We ran r2SCAN+rVV10 on NdPt6B2 (P6/mmm, No. 191) and found that its formation energy is -0.71 eV/atom.

We ran r2SCAN+rVV10 on PbGeS3 (Cc, No. 9) and found that its formation energy is -0.49 eV/atom.

We ran HSE06+D3 on ZrSe2S (P21/m, No. 11) and found that its formation energy is -1.30 eV/atom.

When Ra3SnSeS3 (R3m) is calculated with r2SCAN+rVV10, the formation energy is -1.84 eV/atom.